aluminium nitride, point defect Mg_Al, charge 0, spin 1/2, about C3v symmetry, nucleus: N with 4 Al at 1.89 to 1.90 Å, 2.9 Å from the atom with the most spin, mean of 3 alike
functional: HSE06
net p spin on the atom (in its PAW sphere): 0.040 electrons